{"formula": "KNaH2", "sg": "P4/mmm", "xc": "r²SCAN", "remark": "doubtful: the cell and its end members may not have kept one structure", "mixing enthalpy with respect to Fm-3m NaH and Fm-3m KH [meV/atom]": 57.56}